Calculated properties

| Crystal | Space group | System | Theory | Remark | Result |
|---|---|---|---|---|---|
| amorphous In-Ga-Zn oxide (In:Ga:Zn = 4:1:1) | - | O atom (bonded to 4 In; 2.54 Å from the defect) (the higher in coupling of 2 such) at interstitial H (charge -1; as H on metal; nearest metals In at 1.7 Å, In at 2.1 Å, In at 3.1 Å, Ga at 3.2 Å and Ga at 3.4 Å) | LAK on r2SCAN geometries | such values missed their lab check; a learned potential made the glass; usually not the lowest form at this charge | ¹⁷O quadrupolar coupling constant C_Q 3.22 MHz |
| bare Cu(111) surface | - | pentakis(dimethylamido)tantalum adsorbed, lateral cell area: 0.88 nm² | r2SCAN+rVV10 | crowded by its periodic images | adsorption energy of the intact molecule, negative when bound -1.32 eV |
| loss of one H atom from adsorbed CH₄ to the surface, forming CH₃* and H*, on Al-terminated CuAl₂(001) (θ phase) | - | - | r2SCAN+rVV10//rev-vdW-DF2 | not checked against measurements | reaction energy with each species adsorbed separately 0.29 eV |
| a-HfO₂ on monolayer MoS₂ | - | model's 20 Hf atoms bonded to six O in the amorphous HfO2 in a stack | PBEsol on HSE06+D3(BJ) geometries | atoms' shifts narrowly missed their lab check; one small model of the interface; the frozen core made Hf's shifts 21% too large in test molecules | mean initial-state Hf 4f core-level shift (CLS), referenced to the average BE inside the a-HfO₂ -0.13 eV; lowest initial-state contribution to the hafnium 4f chemical shift from the mean peak position inside the amorphous HfO₂ -0.84 eV; upper end of the range of initial-state Hf 4f binding-energy shifts from the average line inside the a-HfO₂ 0.38 eV |
| CH₃CCH(ads) → CH₃CC(ads) + H(ads) on Si-terminated Mo₅Si₃(110) | - | - | harmonic transition-state theory on RPBE//rev-vdW-DF2 | - | log10 of the forward rate constant in s⁻¹ at 200 °C -1.6; log10 of the forward rate constant in s⁻¹ at 300 °C 1.1; log10 of the forward rate constant in s⁻¹ at 400 °C 3.0; log10 of the reverse rate constant in s⁻¹ at 300 °C, per site at unit coverages 2.6; log10 of the reaction probability per gas-surface collision at 300 °C -1.6 |
| CH₂NH₂* → CH₂NH* + H* step on the Si-terminated PtSi(011) slab (axes b < a < c) | - | - | rev-vdW-DF2 | not checked against measurements | reaction energy with each species adsorbed separately -0.43 eV |
| non-crystalline InGaZnO₄ carrying 6.9 OH per nm² of surface | - | surface Ga atom (bonded to 5 O, and to Cl of the adsorbate; 1.8 Å below the adsorbate-free surface's top heavy atom) beside intact adsorbed MoO2Cl2, adsorbed at a surface density of 0.86 × 10¹⁴ per cm² | PBEsol ΔSCF on r2SCAN+rVV10 geometries | its lab check passed, but had no case like this; one small patch, and a learned potential made the glass; the surface is metastable, as it has a lower form; partly dissociated, with a bond stretched by over 18%; at best metastable, as a reacted form is lower; a bond of the surface opens | Ga 2p3/2 core-level shift with respect to the substrate line 0.70 eV |
| Ga₂O₃ (amorphous) | - | O atom (bonded to 3 Ga; 2.89 Å from the defect) at an O vacancy (charge 0; the missing O was bonded to 3 Ga; nearest metals Ga at 1.4 Å, Ga at 1.6 Å, Ga at 2.1 Å, Ga at 3.0 Å and Ga at 3.4 Å) | r2SCAN | not checked against measurements; a learned potential made the glass; with the core hole its sign may differ | O 1s binding energy shift without final-state effects, relative to the O average in the defect-free film -0.28 eV; initial-state O 1s core-level shift (CLS) from the same atom's binding energy in the pristine structure -0.08 eV |
| β-Si3N4(0001) with 6.0 NH2 and 6.0 NH per nm² | - | band of the wag of NH2 bonded to Mo (mixed with the Mo-N stretch of NH2 bonded to Mo; one mode per cell) at the reacting site after the step N-MoCl4* + NH3 → N-MoCl3(NH2)* + HCl (earlier: MoCl5 binds at N-H and loses Cl as HCl; one surface proton had also moved), 1.5 nm² cell | r2SCAN+rVV10 | not checked against measurements; the product may have lower forms; less sure, as it couples to atoms that were held | IR intensity per cell with the field normal to the surface 26 km/mol |
| diffusion of the Si vacancy along the coincidence interface of Si-terminated CoSi2(111) with N-terminated WC-type TaN(0001) | - | matched at 7:12 surface cells, rotated by 10.9°, TaN strained by -2.2% and -2.2% | RPBE | the same calculation in r2SCAN missed its lab check; an idealized interface; a lower structure may exist; the clean interface may be only metastable | segregation energy relative to the same defect in bulk CoSi₂ (negative = favourable) -1.26 eV |
| amorphous indium gallium zinc oxide with an atomic ratio of In:Ga:Zn = 1:1:4 | - | Zn atom (neighbours O at 1.88, 1.98, 2.00 and 2.01 Å; nearest metal Ga at 2.92 Å; 2.54 Å from the defect) at an O vacancy holding two H (charge +1; as two H on metals; the missing O was bonded to 1 In and 3 Zn; nearest metals Zn at 1.8 Å, Zn at 1.9 Å, Zn at 2.1 Å, In at 2.6 Å and Ga at 3.2 Å) | LAK on r2SCAN geometries | a learned potential made the glass; the isotropic part lacks core polarization; this form is never the stable one in HSE06 | a_iso(⁶⁷Zn) -6.8 MHz; smallest-magnitude principal value of the ⁶⁷Zn hyperfine tensor -6.4 MHz; principal value of A(⁶⁷Zn) with the second-largest magnitude -6.8 MHz; largest-magnitude principal component of the zinc-67 hyperfine interaction -7.2 MHz |
| single Mg atom on freestanding monolayer 1H-TaS₂ with an O_S substitutional defect in the upper face | - | - | r2SCAN+rVV10 on rev-vdW-DF2 geometries | not checked against measurements; noisy, as this method makes the sheet falsely magnetic | Ea for penetration of the sheet from above, from the landing site 3.81 eV; through-sheet diffusion barrier from below, starting at the landing site 3.51 eV |
| AlPt | P2₁3 | isolated 1.71 nm thick (100) slab, 14 layers of atoms, each face ending in aluminum and platinum, cut 0.92 Å above the Al/Pt layer beneath | RPBE on rescaled r2SCAN geometries | - | DOS at EF 0.176 states/(eV atom) |
| (22-41) twin boundary in WC-type WC | - | - | r2SCAN | not checked against measurements | grain-boundary energy γGB 4.178 J/m²; area-normalised excess volume 0.27 angstrom |
| α-cristobalite SiO2(101) with 4.9 Si-H per nm² | - | O atom (in OH; bonded to H, and to Si of the surface) of reacted atomic O (turned into OH (with H from the slab, on Si)), coverage 0.61 per nm² | HSE06 ΔSCF on r2SCAN+rVV10 geometries | its lab check passed, but had no case like this; other products may be lower | O 1s binding energy (referenced to the vacuum level of the adsorbate-free surface, calibrated to one measured line) 538.51 eV; O 1s core-level shift with respect to the substrate line 0.88 eV |
| free-standing (111) slab of cubic (Fm-3m) HfO₂ with 2 cation layers | - | adsorbate-free | r2SCAN+rVV10 | not checked against measurements | ECoN in cation layer 1 from the surface (mean of both sides) 6.9 |
| amorphous phase of Si₂N₂O | - | reaction Si-N + HF → Si-F + H-N of one molecule with one Si-N bond, single bond of length 1.73 Å chosen for a low saddle-point energy, nearest neighbours 3 O and 1 N for the attacked Si and 3 Si for the leaving N, angles to the bond at the latter 116° and 123° | r2SCAN on r2SCAN+rVV10 geometries | barely checked against measurements; a learned potential made the glass; other bonds change too; probably about 0.2 eV too low, to judge by coupled cluster on molecules; the highest of 2 saddles; the attacked bond doesn't fully break | ΔE‡ (relative to the separated gas molecule and glass) 0.19 eV; barrier to reaction from the molecule's energetically most favourable state beside the bond 0.33 eV |
| isolated neutral Ag–Sn atom pair | - | lowest potential curve found, separated-atom asymptote set to zero | scalar-relativistic MP2 | not checked against measurements | energy relative to the separated atoms at R = 1.5 Å 28.61 eV; energy relative to the separated atoms at R = 1.6 Å 17.81 eV; energy relative to the separated atoms at R = 1.8 Å 6.030 eV; energy relative to the separated atoms at R = 2 Å 1.098 eV; energy relative to the separated atoms at R = 2.2 Å -0.878 eV; energy relative to the separated atoms at R = 2.4 Å -1.563 eV |
| Cl⁺ fragment ion production via e⁻ + PCl₄ → PCl₃ + Cl⁺ + 2e⁻ in the gas phase | - | - | CCSD(T)//ωB97X-D3(BJ) | not checked against measurements | 0 K thermochemical threshold energy 13.73 eV |
| Ta on Al's site in a stack of amorphous Al2O3 between TaN(001) electrodes with 4.8 more O per nm² | - | 2.4 Å from the electrode's outer plane at interface 1, at a site bonded to 4 O, 8.0×10¹³ per cm² | r2SCAN | one site in one model | Bader electron transfer from the defect to the electrode 0.93; closest-neighbor bond length of the Ta atom, to O 1.86 angstrom; net Bader charge of the Ta atom 2.92 e |
| otherwise H-covered 3C-SiC(001)-2×1 | - | band of the bend of SiH bonded to two C and Si (the higher in wavenumber of 2 such; one mode per cell) at the reacting site after the step C2H2(g) → C2H2* (at the two atoms of one dimer (bare Si and bare Si)), 1.5 nm² cell | PBEsol | not checked against measurements; the product may have lower forms; less sure, as it couples to atoms that were held | IR intensity per cell with the field normal to the surface 0.0 km/mol |
| sp²-bonded amorphous BN | - | reaction B-N + H2 → B-H + H-N of one molecule with one B-N bond, post-reaction configuration for one typical 1.45 Å bond, original first shell of the attacked B: 3 N, of the leaving N: 3 B at 116° and 130° to the bond | r2SCAN+rVV10 | the glass is a bond-switching model; the attacked bond doesn't fully break | d(B–N) between the attacked and leaving atoms 1.75 angstrom; distance between the attacked B and the attacking H of the molecule 1.19 angstrom; distance d(H–H) between the molecule's attacking atom and the atom being transferred 2.76 angstrom; distance of the transferred hydrogen atom from the leaving nitrogen atom 1.03 angstrom |
| Lu2Ni3Si5 | Ibam | r2SCAN structure, axes c < a < b | r2SCAN | - | specific Sharvin conductance, (111) plane 0.343 ×10¹⁵ S/m² |
| bare Mo(110) surface | - | reaction [C5H7O2]* + Mo(C6H6)2 → [C5H7O2]Mo(C6H6)* + C6H6 at a full inhibitor layer of acetylacetone (enol) (bound by Hacac → C5H7O2* + ½ H2; 3.3 per nm²), less one molecule per cell,, lateral cell area: 1.54 nm² | rev-vdW-DF2//r2SCAN+rVV10 | not checked against measurements; a structure isn't fully relaxed; other bonds change too | ΔE, separated reactants → separated products -1.64 eV |